Computed values

When a germanium-for-arsenic substitution (GeAs) (site 4 of 6) in triclinic AlIn5As6 [P1, triclinic] (substitution level 1/12) is calculated with DFT-r2SCAN, the computed occupied-unoccupied gap is 0.000 eV.
When a lead-for-gallium substitution (PbGa) (site 2 of 3) in trigonal Al2Ga3In3As8 [P3m1, trigonal] (substitution level 1/9) is calculated with DFT-PBEsol, the computed occupied-unoccupied gap is 0.000 eV.
We ran r²SCAN0 on a mercury-for-gallium substitution (HgGa) in rhombohedral ZnGaInO4 [R3m, rhombohedral] (substitution level 1/4) and found that its computed occupied-unoccupied gap is 1.994 eV and its maximum local spin moment is 0.321 μ_B.
When tetragonal Ga8As7S [P-4m2, tetragonal] (well-separated dopants) is calculated with DFT-PBEsol, the computed occupied-unoccupied gap is 0.000 eV.
When a neutral missing tellurium atom (VTe) in cubic Mg3CTe [Pm-3m, cubic] (periodic cell with 40 atoms) is calculated with DFT-PBEsol, the computed occupied-unoccupied gap is 0.015 eV.
We ran AM05 on a neutral Si interstitial in GeSi9 [Cm] (30-atom cell) and found that its computed occupied-unoccupied gap is 0.000 eV.
We ran DFT-PBEsol on a neutral Se-on-Hg antisite in MgHgSe2 [P3m1] (36-atom cell) and found that its computed occupied-unoccupied gap is 0.542 eV.
When Hg substituting for Al in Al2SbAs [P-4m2] (25% Hg) is calculated with DFT-PBEsol, the computed occupied-unoccupied gap is 0.000 eV.
When an aluminum-for-silicon substitution (AlSi) in 2H-SiC [P63mc, hexagonal] (biaxial ε_∥ = -0.5% on (0001), 25% Al) is calculated with DFT-HSE06, the computed occupied-unoccupied gap is 0.000 eV.
When a gallium-for-silicon substitution (GaSi) in orthorhombic PdHfSi [Pnma, orthorhombic] (substitution level 1/8) is calculated with rev-vdW-DF2, the computed occupied-unoccupied gap is 0.000 eV.
When orthorhombic SnGeSeTe [Pmn21, orthorhombic] (-3% biaxial strain in the (010) plane, indexed on the ordered cell) is calculated with DFT (LDA), the computed occupied-unoccupied gap is 0.000 eV.
When a carbon-for-nitrogen substitution (CN) (next to 2 Ga and 2 Sc) in monoclinic Al2Ga3ScN6 [Cm, monoclinic] (5.56% C substitution) is calculated with DFT-HSE06, the computed occupied-unoccupied gap is 2.097 eV, the net spin magnetization integrated over the cell is 1 μ_B and the maximum local spin moment is 0.386 μ_B.